Computed values

With r²SCAN+rVV10, we obtain for Cs3 Dy3 Pa1 S8 [R-3m, #166] a DOS effective mass m_d* of the conduction band of 0.58 m₀, an effective DOS N_c (T = 300 K) of 1.1e+19 cm⁻³, a gap to the next-higher conduction band in the same spin channel of 0.28 eV, a m*_DOS,h of 15 m₀, an effective density of states at the valence band edge at 300 K of 1.5e+21 cm⁻³ and an energy separation to the next valence band of the same spin of 2.18 eV.
Calculations on Er(ClO4)3 [P63/m] with r²SCAN yield a DOS effective mass m_d* of the conduction band of 2.1 m₀, an effective DOS N_c (T = 300 K) of 7.7e+19 cm⁻³, an energy separation to the next conduction band of 0.00 eV, a hole mass of 8.1 m₀, a m*_DOS,h of 9.5 m₀ and an effective density of states at the valence band edge at 300 K of 7.4e+20 cm⁻³.
Calculations on C14H16NiO2P2Se4 [P-1, #2] with r²SCAN+rVV10 yield a DOS effective mass m_d* of the conduction band of 7.1 m₀, an effective DOS N_c (T = 300 K) of 4.8e+20 cm⁻³, an energy separation to the next conduction band of 0.69 eV, a hole mass of 26 m₀, a m*_DOS,h of 12 m₀ and an effective density of states at the valence band edge at 300 K of 1.1e+21 cm⁻³.
With r²SCAN+rVV10, we obtain for C14H18CuIN4S2 [C2/c, #15] a DOS effective mass m_d* of the conduction band of 12 m₀, an effective DOS N_c (T = 300 K) of 1.1e+21 cm⁻³, an energy separation to the next conduction band of 0.00 eV, a m*_DOS,h of 24 m₀, an effective density of states at the valence band edge at 300 K of 3e+21 cm⁻³ and a splitting of the top two valence bands of 0.00 eV.
With r²SCAN, we obtain for K7 Li1 Si8 [Pa-3, #205] a DOS effective mass m_d* of the conduction band of 5.0 m₀, an effective DOS N_c (T = 300 K) of 2.8e+20 cm⁻³, an energy separation to the next conduction band of 0.00 eV, a hole mass of 6.4 m₀, a m*_DOS,h of 9.3 m₀ and an effective density of states at the valence band edge at 300 K of 7.1e+20 cm⁻³.
Calculations on O8 Pb1 Sn1 V2 [C2/m, #12] with r²SCAN yield a DOS effective mass m_d* of the conduction band of 7.7 m₀, an effective DOS N_c (T = 300 K) of 5.3e+20 cm⁻³, an energy separation to the next conduction band of 0.25 eV, a hole mass of 1.8 m₀, a m*_DOS,h of 8.0 m₀ and an effective density of states at the valence band edge at 300 K of 5.7e+20 cm⁻³.
Calculations on RbKCuF6 [P312] with r²SCAN yield a DOS effective mass m_d* of the conduction band of 16 m₀, an effective DOS N_c (T = 300 K) of 1.6e+21 cm⁻³, an energy of the opposite-spin conduction band minimum above the CBM of 0.55 eV, a hole mass of 24 m₀, a m*_DOS,h of 16 m₀ and an effective density of states at the valence band edge at 300 K of 1.5e+21 cm⁻³.
Calculations on Br5 Cs1 Pb1 Tl2 [Immm, #71] with r²SCAN+rVV10 yield a DOS effective mass m_d* of the conduction band of 0.78 m₀, an effective DOS N_c (T = 300 K) of 1.7e+19 cm⁻³, an energy separation to the next conduction band of 0.43 eV, a hole mass of 0.48 m₀, a m*_DOS,h of 0.92 m₀ and an effective density of states at the valence band edge at 300 K of 2.2e+19 cm⁻³.
With r²SCAN+rVV10, we obtain for Pb2 Se4 Si1 [P21/c, #14] a DOS effective mass m_d* of the conduction band of 1.0 m₀, an effective DOS N_c (T = 300 K) of 2.6e+19 cm⁻³, an energy separation to the next conduction band of 0.01 eV, a hole mass of 1.0 m₀, a m*_DOS,h of 2.5 m₀ and an effective density of states at the valence band edge at 300 K of 1e+20 cm⁻³.
Calculations on YSe3 [C2] with r²SCAN+rVV10 yield a DOS effective mass m_d* of the conduction band of 0.83 m₀, an effective DOS N_c (T = 300 K) of 1.9e+19 cm⁻³, an energy separation to the next conduction band of 1.46 eV, a hole mass of 2.2 m₀, a m*_DOS,h of 6.0 m₀ and an effective density of states at the valence band edge at 300 K of 3.7e+20 cm⁻³.
With r²SCAN+U, we obtain for Co3 F4 O2 [P-1, #2] a DOS effective mass m_d* of the conduction band of 16 m₀, an effective DOS N_c (T = 300 K) of 1.6e+21 cm⁻³, a gap to the next-higher conduction band in the same spin channel of 0.07 eV, an energy of the opposite-spin conduction band minimum above the CBM of 0.35 eV, a hole mass of 9.3 m₀ and a m*_DOS,h of 5.4 m₀.
Calculations on K2 Ni1 Sb2 [Cmcm, #63] with r²SCAN+rVV10 yield a DOS effective mass m_d* of the conduction band of 1.2 m₀, an effective DOS N_c (T = 300 K) of 3.4e+19 cm⁻³, an energy separation to the next conduction band of 0.25 eV, a hole mass of 3.2 m₀, a m*_DOS,h of 8.9 m₀ and an effective density of states at the valence band edge at 300 K of 6.7e+20 cm⁻³.
Calculations on Li2 Mn1 O6 W1 [R3, #146] with r²SCAN+U yield a DOS effective mass m_d* of the conduction band of 1.4 m₀, an effective DOS N_c (T = 300 K) of 4e+19 cm⁻³, a gap to the next-higher conduction band in the same spin channel of 0.20 eV, a hole mass of 6.1 m₀, a m*_DOS,h of 12 m₀ and an effective density of states at the valence band edge at 300 K of 1.1e+21 cm⁻³.
With r²SCAN+U, we obtain for Cr1 O24 P6 Sb2 V3 [P1, #1] a DOS effective mass m_d* of the conduction band of 9.6 m₀, an effective DOS N_c (T = 300 K) of 7.5e+20 cm⁻³, a gap to the next-higher conduction band in the same spin channel of 0.24 eV, an energy of the opposite-spin conduction band minimum above the CBM of 0.20 eV, a hole mass of 15 m₀ and a m*_DOS,h of 6.4 m₀.
Calculations on Hg3GeTe2F6 [C2/m] with r²SCAN+rVV10 yield a DOS effective mass m_d* of the conduction band of 0.70 m₀, an effective DOS N_c (T = 300 K) of 1.5e+19 cm⁻³, an energy separation to the next conduction band of 0.79 eV, a hole mass of 1.2 m₀, a m*_DOS,h of 1.3 m₀ and an effective density of states at the valence band edge at 300 K of 3.8e+19 cm⁻³.
Calculations on RbMgGaF6 [Imma] with r²SCAN yield a DOS effective mass m_d* of the conduction band of 0.55 m₀, an effective DOS N_c (T = 300 K) of 1e+19 cm⁻³, an energy separation to the next conduction band of 3.07 eV, a hole mass of 7.9 m₀, a m*_DOS,h of 12 m₀ and an effective density of states at the valence band edge at 300 K of 1e+21 cm⁻³.
With r²SCAN+rVV10, we obtain for Ba2 Br2 Mg1 S2 [I4/mmm, #139] a DOS effective mass m_d* of the conduction band of 1.1 m₀, an effective DOS N_c (T = 300 K) of 2.7e+19 cm⁻³, an energy separation to the next conduction band of 0.01 eV, a hole mass of 0.94 m₀, a m*_DOS,h of 2.1 m₀ and an effective density of states at the valence band edge at 300 K of 7.6e+19 cm⁻³.
Calculations on Ba1 Cu4 O17 P4 Ti1 [P4/nmm, #129] with r²SCAN yield a DOS effective mass m_d* of the conduction band of 8.9 m₀, an effective DOS N_c (T = 300 K) of 6.7e+20 cm⁻³, a gap to the next-higher conduction band in the same spin channel of 0.00 eV, a hole mass of 16 m₀, a m*_DOS,h of 10 m₀ and an effective density of states at the valence band edge at 300 K of 8.5e+20 cm⁻³.
Calculations on Ca3LaP3 [P213] with r²SCAN yield a DOS effective mass m_d* of the conduction band of 4.7 m₀, an effective DOS N_c (T = 300 K) of 2.6e+20 cm⁻³, an energy separation to the next conduction band of 0.00 eV, a hole mass of 0.51 m₀, a m*_DOS,h of 0.99 m₀ and an effective density of states at the valence band edge at 300 K of 2.5e+19 cm⁻³.
With r²SCAN+rVV10, we obtain for KYS2 [R-3m] a DOS effective mass m_d* of the conduction band of 1.4 m₀, an effective DOS N_c (T = 300 K) of 4.3e+19 cm⁻³, an energy separation to the next conduction band of 2.46 eV, a hole mass of 0.88 m₀, a m*_DOS,h of 1.7 m₀ and an effective density of states at the valence band edge at 300 K of 5.7e+19 cm⁻³.
With r²SCAN+U, we obtain for cesium hexafluoromanganate(IV) (Cs2MnF6) [Fm-3m, #225] a DOS effective mass m_d* of the conduction band of 6.7 m₀, an effective DOS N_c (T = 300 K) of 4.4e+20 cm⁻³, a gap to the next-higher conduction band in the same spin channel of 0.05 eV, an energy of the opposite-spin conduction band minimum above the CBM of 0.68 eV, a hole mass of 7.0 m₀ and a m*_DOS,h of 7.5 m₀.
Calculations on Ge1 O5 Sr1 Ti1 [C2/c, #15] with r²SCAN yield a DOS effective mass m_d* of the conduction band of 1.4 m₀, an effective DOS N_c (T = 300 K) of 4.3e+19 cm⁻³, an energy separation to the next conduction band of 0.22 eV, a hole mass of 3.2 m₀, a m*_DOS,h of 8.0 m₀ and an effective density of states at the valence band edge at 300 K of 5.7e+20 cm⁻³.
Calculations on Na2 Se3 Zr1 [C2/m, #12] with r²SCAN yield a DOS effective mass m_d* of the conduction band of 0.92 m₀, an effective DOS N_c (T = 300 K) of 2.2e+19 cm⁻³, an energy separation to the next conduction band of 0.15 eV, a hole mass of 0.76 m₀, a m*_DOS,h of 1.2 m₀ and an effective density of states at the valence band edge at 300 K of 3.1e+19 cm⁻³.
With r²SCAN+U, we obtain for Cr3 Ni1 O12 Y4 [P-1, #2] a DOS effective mass m_d* of the conduction band of 4.0 m₀, an effective DOS N_c (T = 300 K) of 2e+20 cm⁻³, a gap to the next-higher conduction band in the same spin channel of 2.56 eV, an energy of the opposite-spin conduction band minimum above the CBM of 1.57 eV, a hole mass of 4.4 m₀ and a m*_DOS,h of 5.0 m₀.
Calculations on AcAlWO6 [P-31c] with r²SCAN yield a DOS effective mass m_d* of the conduction band of 1.4 m₀, an effective DOS N_c (T = 300 K) of 4.3e+19 cm⁻³, an energy separation to the next conduction band of 0.03 eV, a hole mass of 1.4 m₀, a m*_DOS,h of 1.3 m₀ and an effective density of states at the valence band edge at 300 K of 3.5e+19 cm⁻³.
With r²SCAN+rVV10, we obtain for At2 Gd2 Sn1 [P-3m1, #164] a DOS effective mass m_d* of the conduction band of 1.1 m₀, an effective DOS N_c (T = 300 K) of 2.9e+19 cm⁻³, a gap to the next-higher conduction band in the same spin channel of 0.00 eV, a hole mass of 0.99 m₀, a m*_DOS,h of 1.5 m₀ and an effective density of states at the valence band edge at 300 K of 4.6e+19 cm⁻³.
With r²SCAN, we obtain for Cd1 F5 K1 Rb2 [Immm, #71] a DOS effective mass m_d* of the conduction band of 0.53 m₀, an effective DOS N_c (T = 300 K) of 9.7e+18 cm⁻³, an energy separation to the next conduction band of 2.45 eV, a hole mass of 1.9 m₀, a m*_DOS,h of 6.7 m₀ and an effective density of states at the valence band edge at 300 K of 4.4e+20 cm⁻³.
Calculations on Cs2KCuCl6 [Fm-3m] with r²SCAN+rVV10 yield a DOS effective mass m_d* of the conduction band of 8.4 m₀, an effective DOS N_c (T = 300 K) of 6.1e+20 cm⁻³, a gap to the next-higher conduction band in the same spin channel of 0.00 eV, a hole mass of 4.3 m₀, a m*_DOS,h of 12 m₀ and an effective density of states at the valence band edge at 300 K of 9.9e+20 cm⁻³.
Calculations on Co2 Cu1 O8 P2 [P-1, #2] with r²SCAN+U yield a DOS effective mass m_d* of the conduction band of 12 m₀, an effective DOS N_c (T = 300 K) of 9.8e+20 cm⁻³, a gap to the next-higher conduction band in the same spin channel of 2.00 eV, a hole mass of 3.4 m₀, a m*_DOS,h of 4.0 m₀ and an effective density of states at the valence band edge at 300 K of 2e+20 cm⁻³.
Calculations on zinc hexafluorosilicate (ZnSiF6) [P-31c, #163] with r²SCAN yield a DOS effective mass m_d* of the conduction band of 0.57 m₀, an effective DOS N_c (T = 300 K) of 1.1e+19 cm⁻³, an energy separation to the next conduction band of 1.63 eV, a hole mass of 5.5 m₀, a m*_DOS,h of 8.6 m₀ and an effective density of states at the valence band edge at 300 K of 6.3e+20 cm⁻³.
Calculations on Fr4TcO5 [I4] with r²SCAN yield a DOS effective mass m_d* of the conduction band of 4.2 m₀, an effective DOS N_c (T = 300 K) of 2.2e+20 cm⁻³, a gap to the next-higher conduction band in the same spin channel of 0.06 eV, an energy of the opposite-spin conduction band minimum above the CBM of 0.26 eV, a hole mass of 10 m₀ and a m*_DOS,h of 4.9 m₀.
Calculations on Br4 Ga1 V1 [C2/m, #12] with r²SCAN+U+rVV10 yield a DOS effective mass m_d* of the conduction band of 1.6 m₀, an effective DOS N_c (T = 300 K) of 4.9e+19 cm⁻³, a gap to the next-higher conduction band in the same spin channel of 0.14 eV, a hole mass of 1.2 m₀, a m*_DOS,h of 1.9 m₀ and an effective density of states at the valence band edge at 300 K of 6.7e+19 cm⁻³.